[PBE] InGaN2 [Cm], neutral Ga interstitial, 36-atom cell: theoretical gap between the highest occupied and lowest unoccupied levels = 0.000 eV